DFT results

transition-state theory on rev-vdW-DF2//r2SCAN+rVV10 predicts that the reaction [C3H3N2]H* + Hf(NMe2)4 → [C3H3N2]Hf(NMe2)3* + HNMe2 (Hf(NMe2)4 = tetrakis(dimethylamido)hafnium) at a full inhibitor layer of imidazole (bound by imidazole + OH* → C3H3N2* + H2O; 3.3 per nm²), less one molecule per cell, on amorphous HfO₂ surface with an OH density of 6.7 nm⁻² (1.19 nm² cell, gas at 10 Pa) (remark: not checked against measurements; an unconfirmed saddle; one patch of a glass that a learned potential made; other bonds change too; with estimated vibrations) has a log10 of the rate constant of the reaction from the adsorbed state in s⁻¹ (250 °C) of 11.8, a log10 of the reverse rate constant in s⁻¹ (250 °C) of 9.3 and a log10 of the reaction probability per collision (250 °C) of 0.0.
transition-state theory on rev-vdW-DF2//r2SCAN+rVV10 gives the reaction [C4H9Si]H* + HfCl4 → [C4H9Si]HfCl3* + HCl at a full inhibitor layer of butylsilane (bound by SiH3(nBu) → SiC4H10* + H2; 6.3 per nm²), less one molecule per cell, on pristine Ru(0001) (1.57 nm² cell, gas at 10 Pa) (remark: not checked against measurements; from a constrained structure, not a true saddle; the reference layer relaxed to a lower form; the top may be a constrained point on the way into the layer; with estimated vibrations) a log10 of the rate constant of the reaction from the adsorbed state in s⁻¹ (250 °C) of -16.1.
transition-state theory on optB88-vdW//r2SCAN+rVV10 predicts that the reaction Ru(tmm)(CO)3 → Ru(tmm)(CO)2* + CO* (Ru(tmm)(CO)3 = tricarbonyl(trimethylenemethane)ruthenium) at a full inhibitor layer of benzotriazole (bound by benzotriazole → C6H4N3* + ½ H2; 4.7 per nm²), less one molecule per cell, on pristine Cu(111) (1.48 nm² cell, gas at 10 Pa) (remark: not checked against measurements; the inhibitors move aside, over an unknown barrier; with estimated vibrations) has a log10 of the rate constant of the reaction from the adsorbed state in s⁻¹ (250 °C) of -11.0.
transition-state theory on rev-vdW-DF2//r2SCAN+rVV10 predicts that the reaction Hf(NMe2)4 → Hf(NMe2)3* + NMe2* (Hf(NMe2)4 = tetrakis(dimethylamido)hafnium) at a full inhibitor layer of acetone (bound by acetone → C3H5O* + ½ H2; 4.7 per nm²) on bare W(110) (1.48 nm² cell, gas at 10 Pa) (remark: not checked against measurements; a structure isn't fully relaxed; from a constrained structure, not a true saddle; with estimated vibrations) has a log10 of the rate constant of the reaction from the adsorbed state in s⁻¹ (250 °C) of -25.5.
transition-state theory on rev-vdW-DF2//r2SCAN+rVV10 predicts that the reaction Si-H* + Hf(NEtMe)4 → Si-Hf(NEtMe)3* + HNEtMe (Hf(NEtMe)4 = tetrakis(ethylmethylamido)hafnium) on α-cristobalite SiO₂(101) surface with 4.9 Si-H groups per nm² (1.63 nm² cell, gas at 10 Pa) (remark: this method missed its lab check on sticking probabilities; with estimated vibrations) has a log10 of the rate constant of the reaction from the adsorbed state in s⁻¹ (250 °C) of -2.6.
transition-state theory on rev-vdW-DF2//r2SCAN+rVV10 predicts that the reaction LaCp3 → La(C5H5)2* + C5H5* (LaCp3 = tris(cyclopentadienyl)lanthanum) at a full inhibitor layer of butanethiol (bound by BuSH → C4H9S* + ½ H2; 5.6 per nm²) on bare TiN(100) (1.78 nm² cell, gas at 10 Pa) (remark: not checked against measurements; a surface atom is drawn up, over an unknown barrier; from a constrained structure, not a true saddle; its electronic state is in doubt; the inhibitors move aside, over an unknown barrier; the reference layer relaxed to a lower form; the top may be a constrained point on the way into the layer; with estimated vibrations) has a log10 of the rate constant of the reaction from the adsorbed state in s⁻¹ (250 °C) of -73.5.
transition-state theory on optB88-vdW//r2SCAN+rVV10 predicts that the reaction Mo(cht)(CO)3 → Mo(cht)(CO)2* + CO* (Mo(cht)(CO)3 = tricarbonyl(cycloheptatriene)molybdenum) at a full inhibitor layer of bis(dimethylamino)dimethylsilane (bound by SiMe2(NMe2)2 → SiC6H17N2* + ½ H2; 2.0 per nm²) on pristine Mo(110) (1.54 nm² cell, gas at 10 Pa) (remark: not checked against measurements; from a constrained structure, not a true saddle; the inhibitors move aside, over an unknown barrier; the rate leaves out the wait in a deeper state, so may be far too fast; the top may be a constrained point on the way into the layer; with estimated vibrations) has a log10 of the rate constant of the reaction from the adsorbed state in s⁻¹ (250 °C) of 1.3.